First-principles data

Q: What does DFT-r2SCAN give for KOCN [R3m]?
A: The modulus of rigidity is 3 GPa and the Young modulus is 10 GPa.

Task: estimate the DFT-r2SCAN result for Mn$_{10}$FeGe$_9$N$_{20}$ [I$\bar{4}$, #82].
Answer: modulus of rigidity 72 GPa and Young modulus 189 GPa

Q: What does r²SCAN+rVV10 give for WTeSe [P6$_3$mc, #186]?
A: The modulus of rigidity is 36 GPa and the Young modulus is 86 GPa.

Task: estimate the r²SCAN+U result for RbCrTiV$_2$O$_8$ [Cm, #8].
Answer: modulus of rigidity 32 GPa and Young modulus 82 GPa

Q: What does r²SCAN+rVV10 give for wurtzite MgS [P63mc]?
A: The modulus of rigidity is 20 GPa and the Young modulus is 55 GPa.

Q: What does DFT-PBEsol give for MgNbB4 [P6/mmm]?
A: The modulus of rigidity is 174 GPa and the Young modulus is 407 GPa.

Task: estimate the DFT-r2SCAN result for LuAl$_3$S$_6$ [R3, #146].
Answer: modulus of rigidity 45 GPa and Young modulus 115 GPa

Q: What does r²SCAN+U give for Sr2CrVO6 [Fm-3m]?
A: The modulus of rigidity is 115 GPa and the Young modulus is 286 GPa.

Q: What does r²SCAN+rVV10 give for Pb$_3$MgS$_4$ [Pm$\bar{3}$m, #221]?
A: The modulus of rigidity is 36 GPa and the Young modulus is 90 GPa.

Q: What does r²SCAN+rVV10 give for BaSnO$_2$S [P4/mmm, #123]?
A: The modulus of rigidity is 69 GPa and the Young modulus is 171 GPa.

Q: What does DFT-PBEsol give for ScRu$_2$Sb [Fm$\bar{3}$m, #225]?
A: The modulus of rigidity is 113 GPa and the Young modulus is 285 GPa.

Q: What does DFT-r2SCAN give for Ca$_3$Mg$_2$Al$_4$Si$_4$P$_2$ [P$\bar{3}$m1, #164]?
A: The modulus of rigidity is 47 GPa and the Young modulus is 113 GPa.

Task: estimate the DFT-r2SCAN result for Cu$_7$Be$_6$ [I4/mmm, #139].
Answer: modulus of rigidity 78 GPa and Young modulus 200 GPa

Q: What does DFT-PBEsol give for TiNb$_3$C$_3$ [Pm$\bar{3}$m, #221]?
A: The modulus of rigidity is 106 GPa and the Young modulus is 281 GPa.

Task: estimate the DFT-PBEsol result for Sc$_2$TiN$_3$ [Immm, #71].
Answer: modulus of rigidity 186 GPa and Young modulus 443 GPa

Task: estimate the DFT-PBEsol result for ScW2B4 [Immm].
Answer: modulus of rigidity 239 GPa and Young modulus 565 GPa